Computed values

trigonal TiW₂O₈ (titanium tungsten oxide) in P3̄m1 / rVV10 / lowest zone-center optical phonon frequency (negative if imaginary): 13.52 cm-1
tetragonal Ca₂H₂Se in I4/mmm / GGA-PBEsol / lowest zone-center optical phonon frequency (negative if imaginary): 121.1 cm-1 / ε_∞ (isotropic average): 5.770 / long-wavelength refractive index n_∞ averaged over polarisation directions: 2.402 / linear birefringence (e-ray index minus o-ray index): 0.029
rhombohedral RbK₂ScCl₆ (rubidium potassium scandium chloride) in R3̄, [112̄0] axis strained by +1.5%, remaining dimensions unchanged / r2SCAN+D3(BJ) / lowest zone-center optical phonon frequency (negative if imaginary): 59.37 cm-1 / ε_∞ (isotropic average): 2.465 / long-wavelength refractive index n_∞ averaged over polarisation directions: 1.570
triclinic AgPbF₆ (silver lead fluoride) in P1̄ / r2SCAN meta-GGA (remark: doubtful: it relaxed to a cell whose proportions differ from the given one's by over 8%) / lowest zone-center optical phonon frequency (negative if imaginary): 76.71 cm-1
cubic Ti-Pt-Cu compound TiPtCu₄ in F4̄3m / HSE06 hybrid DFT / lowest zone-center optical phonon frequency (negative if imaginary): 65.51 cm-1
tetragonal ZnPb₂HgS₄ (zinc lead mercury sulfide) in P4̄2m / DFT-LDA / lowest zone-center optical phonon frequency (negative if imaginary): 19.30 cm-1
tetragonal silicon disulfide in I4̄2d, -1.6% biaxial strain parallel to (001) / PET-OMat-S (machine-learned potential) / lowest zone-center optical phonon frequency (negative if imaginary): 110.7 cm-1 / lattice thermal conductivity at room temperature, averaged over x, y and z: 11.09 W m-1 K-1 / basal-plane (⊥ c) lattice thermal conductivity at room temperature: 10.14 W m-1 K-1 / lattice contribution to the c-axis thermal conductivity at room temperature: 12.99 W m-1 K-1 / average κ_L at room temperature (isotopically pure): 11.24 W m-1 K-1
orthorhombic Al₃As₅BGa in Imm2 / SevenNet-0 (machine-learned potential) / lowest zone-center optical phonon frequency (negative if imaginary): 62.75 cm-1